Computed values

TiLa2SrO6 (C2/m) by hybrid DFT (HSE06) -> cell volume per atom 14 Å³ per atom